Computed values

## (311)-oriented Al surface, 6.1 Å thin film
DFT-LDA results
density of states N(E) averaged over approximately E_F ± 0.2 eV: 0.363 states/eV per atom

## (110)-oriented L10 FePt surface, 5.7 Å thin film
DFT-LDA results
density of states N(E) averaged over approximately E_F ± 0.2 eV: 1.062 states/eV per atom
spin polarisation of the electronic states near the Fermi level: -44.45 %
maximum atom-resolved spin moment: 2.992 Bohr magnetons

## HfSn in P213
DFT (PBEsol) results
density of states N(E) averaged over approximately E_F ± 0.2 eV: 0.845 states/eV per atom

## yttrium nickel silicide YNi2Si2 in I4/mmm, No. 139
DFT (PBEsol) results
density of states N(E) averaged over approximately E_F ± 0.2 eV: 0.607 states/eV per atom

## SnCuO2 in P4mm, sheet, 1 layer
DFT-LDA results
remark: doubtful
density of states N(E) averaged over approximately E_F ± 0.2 eV: 0.251 states/eV per atom

## cobalt chromium silicide CoCrSi2 in P21, No. 4, (001) surface plane, 4.6 Å thin film
DFT (PBE) results
density of states N(E) averaged over approximately E_F ± 0.2 eV: 0.704 states/eV per atom
spin polarisation of the electronic states near the Fermi level: -23.82 %
maximum atom-resolved spin moment: 2.473 Bohr magnetons

## W-Ni compound W3Ni in Pm-3m, No. 221, (111) surface plane, 6.7 Å thin film
optB88-vdW results
density of states N(E) averaged over approximately E_F ± 0.2 eV: 1.210 states/eV per atom

## (100)-oriented rutile O2V surface, 4.5 Å thin film
DFT (PBE) results
density of states N(E) averaged over approximately E_F ± 0.2 eV: 0.935 states/eV per atom

## (11-20)-oriented CN2NbW2 surface in P-6m2, No. 187, 7.2 Å thin film
DFT-LDA results
density of states N(E) averaged over approximately E_F ± 0.2 eV: 0.460 states/eV per atom

## W2Ga5, (100) film, about 14 Å thick, with Al for the outermost Ga
DFT (PBEsol) results
density of states N(E) averaged over approximately E_F ± 0.2 eV: 0.551 states/eV per atom

## Cu-Sn compound CuSn4 in Ccce, No. 68, (010) surface plane, 12.1 Å thin film
DFT (PBE) results
density of states N(E) averaged over approximately E_F ± 0.2 eV: 0.443 states/eV per atom

## NbSSe in R3m, No. 160, sheet, 2-layer stack
MS2 results
density of states N(E) averaged over approximately E_F ± 0.2 eV: 0.875 states/eV per atom

## (100)-oriented γ-MoNi3 surface, 6.3 Å thin film
DFT (PBEsol) results
density of states N(E) averaged over approximately E_F ± 0.2 eV: 1.004 states/eV per atom

## nickel germanide NiGe, (001) film, thickness ~12 Å, Al replacing the outermost Ge atoms
DFT-LDA results
density of states N(E) averaged over approximately E_F ± 0.2 eV: 0.325 states/eV per atom

## CdO in Fm-3m
AM05 results
remark: doubtful
density of states N(E) averaged over approximately E_F ± 0.2 eV: 0.042 states/eV per atom

## ordered Hf0.5Zr0.5Si, (100) film, thickness ≈ 11 Å, indices referred to the ordered cell, Sc substituted for the outermost Zr
DFT (PBEsol) results
density of states N(E) averaged over approximately E_F ± 0.2 eV: 0.451 states/eV per atom